First-principles data

Formula  Case  Theory  Remark  Solution energy (taking up rock-salt SrO and giving off monoclinic ZrO2) [eV per Sr]  Magnitude of the change on doping in the vacuum-level step [eV]
a free-standing (-111) film of 6 cation layers cut from monoclinic (P21/c) ZrO2  bare, doped with 1 Sr for Zr and 1 O vacancy per 44 Å² cell, dopants in the middle layers  PBEsol on r2SCAN+rVV10 geometries  not checked against measurements  1.410  0.02